Computed values

According to r2SCAN+rVV10, K3TaS4 (Pnma) has a magnetization M of 0.00 μ_B/atom. At the PBEsol, with faces that PET-OMat relaxed and DFT didn't level, TlGaF6 (R-3) shows a formation energy ΔEf of a 5 nm nanocrystal, based on slabs optimized with a machine-learning force field alone of -2.146 eV/atom.